Simulation summary

When the reaction HCl(g) → HCl(surface, split or whole) on amine-functionalized monoclinic HfO2(001) with 3.8 NH2/nm² and 3.8 OH/nm², both in bridging sites, after HCl adsorption at 7.6 molecules/nm² (1.05 nm^2 surface supercell) is calculated with HSE06//r2SCAN+rVV10 (remark: not checked against measurements; a rebuilt layer, which a real surface needn't reach; the starting surface has a lower form), the mean energy change of the reaction on going from zero to this coverage is -1.16 eV and the mean reaction energy between 5.7 nm⁻² and this coverage is -1.07 eV.
We ran r2SCAN+rVV10 on the reaction H(g) → H(surface) on clean AlN(10-10) surface after uptake of 2.2 H atoms/nm² (0.93 nm^2 surface supercell) (remark: not checked against measurements) and found that its mean energy change of the reaction on going from zero to this coverage is -3.18 eV.
We ran HSE06//r2SCAN+rVV10 on the reaction 1/2 F2(g) → F(surface) on initially bare InP(110), after adsorbing 2.7 F per nm² (1.47 nm² cell) (remark: r2SCAN+rVV10 missed its lab check on metals; a rebuilt layer, which a real surface needn't reach) and found that its mean energy change of the reaction on going from zero to this coverage is -3.32 eV and its mean reaction energy between 1.4 nm⁻² and this coverage is -3.63 eV.
When the reaction HCl(g) → Cl(surface) + 1/2 H2(g) on β-Si3N4(10-10) (clean starting surface, Cl(ads) surface density 6.0 nm⁻²) (1.32 nm^2 surface supercell) is calculated with rev-vdW-DF2//r2SCAN+rVV10 (remark: not checked against measurements; a rebuilt layer, which a real surface needn't reach), the mean energy change of the reaction on going from zero to this coverage is -1.27 eV.
We ran rev-vdW-DF2//r2SCAN+rVV10 on the reaction NH3(g) → N(surface) + 3/2 H2(g) on initially bare Cu(111), after adsorbing 9.1 N per nm² (0.66 nm² cell) (remark: r2SCAN+rVV10 missed its lab check; a rebuilt layer, which a real surface needn't reach) and found that its mean energy change of the reaction on going from zero to this coverage is 1.78 eV.
We ran HSE06//r2SCAN+rVV10 on the reaction OH(surface) + HBr(g) → Br(surface) + H2O(g) on hydroxylated β-Ga2O3(010), with 5.8 terminal OH and 5.8 bridging OH per nm², after replacing 5.8 OH per nm² by Br (1.37 nm² cell) (remark: not checked against measurements) and found that its mean energy change of the reaction on going from zero to this coverage is -0.42 eV and its mean reaction energy between 2.9 nm⁻² and this coverage is -0.19 eV.
We ran rev-vdW-DF2//r2SCAN+rVV10 on the reaction O(surface) + Br2(g) → 2 Br(surface) + 1/2 O2(g) on Br-substituted bixbyite In2O3(111) (initially bare, 1.7 O nm⁻² replaced, 2 Br for each) (1.78 nm^2 surface supercell) (remark: not checked against measurements) and found that its mean energy change of the reaction on going from zero to this coverage is -1.45 eV.
When the reaction HF(g) → HF(surface, split or whole) on 4H-SiC(0001), with one H on each top Si atom, after adsorbing 2.0 HF per nm² (0.98 nm² cell) is calculated with RPA@PBEsol//r2SCAN+rVV10 (remark: r2SCAN+rVV10 missed its lab check on metals; a rebuilt layer, which a real surface needn't reach; on the hexagonally stacked one of this polytype's two terraces), the mean energy change of the reaction on going from zero to this coverage is -0.78 eV.
We ran r2SCAN+rVV10 on the reaction H(surface) + 1/2 I2(g) → I(surface) + 1/2 H2(g) on H-capped Si(100)-(2×1) dimer surface, one H per dimer atom, after I substitution of 6.8 H per square nanometre (1.18 nm^2 surface supercell) (remark: this method missed its lab check on metals) and found that its mean energy change of the reaction on going from zero to this coverage is -0.85 eV.
When the reaction O(g) → O(surface) on (2×1)-reconstructed Si0.5Ge0.5(100) surface with every dimer atom capped by a single Cl, after adsorbing 3.3 × 10¹⁴ O atoms/cm² (1.23 nm^2 surface supercell) is calculated with rev-vdW-DF2//r2SCAN+rVV10 (remark: r2SCAN+rVV10 missed its lab check on metals; a rebuilt layer, which a real surface needn't reach; one random arrangement of the alloy), the mean energy change of the reaction on going from zero to this coverage is -6.71 eV.
We ran RPBE//r2SCAN+rVV10 on the reaction NH2(surface) + 1/2 Cl2(g) → Cl(surface) + 1/2 N2(g) + H2(g) on rearranged form of α-cristobalite SiO2(101) with NH2, after replacing 2.5 NH2 per nm² by Cl (1.63 nm^2 surface supercell) (remark: not checked against measurements; the surface is metastable, as it has a lower form) and found that its mean energy change of the reaction on going from zero to this coverage is -0.46 eV.
We ran HSE06//r2SCAN+rVV10 on the reaction 1/2 O2(g) → O(surface) on initially unpassivated, dimerized germanium (100) in the buckled p(2×2) structure, after adsorbing 18.8 oxygen atoms per nm² (1.28 nm^2 surface supercell) (remark: r2SCAN+rVV10 missed its lab check on metals; a rebuilt layer, which a real surface needn't reach) and found that its mean energy change of the reaction on going from zero to this coverage is -2.58 eV and its mean reaction energy between 12.5 nm⁻² and this coverage is -2.49 eV.